DFT results

HSE06 gives a (10-10)-oriented surface of EuHgPb [P63mc, no. 186] (8.6 Å film) a DOS near E_F (about ±0.2 eV) of 0.429 states/eV per atom, a spin polarization near E_F of 40.39 % and a largest on-site spin moment of 7.029 μ_B.
r2SCAN predicts that ScMoB2 [Amm2] has a DOS near E_F (about ±0.2 eV) of 0.353 states/eV per atom and an average v_F of 4.603 10⁵ m/s.
rMS-RPBEl gives La2AgSn2 [P4/mbm] a DOS near E_F (about ±0.2 eV) of 0.607 states/eV per atom.
OFR2 gives Pd6BBi2 [Fm-3m, no. 225] (remark: doubtful) a DOS near E_F (about ±0.2 eV) of 0.492 states/eV per atom.
OFR2 predicts that Nb8Pd [Fmmm, no. 69] has a DOS near E_F (about ±0.2 eV) of 0.970 states/eV per atom.
r2SCAN gives a (110)-oriented surface of WPt5Cu4 [P4/mmm, no. 123] (5.9 Å film) a DOS near E_F (about ±0.2 eV) of 0.695 states/eV per atom.
r2SCAN gives a (110)-oriented surface of La5RuSe4 [I4/m, no. 87] (13.4 Å film) a DOS near E_F (about ±0.2 eV) of 0.570 states/eV per atom.
rev-vdW-DF2 gives a (010)-oriented surface of HfPt3Pd4 [Immm, no. 71] (8.0 Å film) a DOS near E_F (about ±0.2 eV) of 0.952 states/eV per atom.